At the r2SCAN+rVV10 level, Mg_i (q = 0) in magnesium nickel oxide (MgNi2O5) in No. 20 (32-atom supercell, referenced to the pure elements) shows a formation energy of -4.22 eV. At the rVV10 level, Ga_Se (q = 0) (site 3 of 3) in ordered In0.75Ga0.25Te0.25Se0.75 in No. 31 (32-atom host supercell) (remark: doubtful: the moment doesn't fit the electron count, so bands are partly filled on this k-mesh) shows a calculated gap between filled and empty levels of 0.000 eV.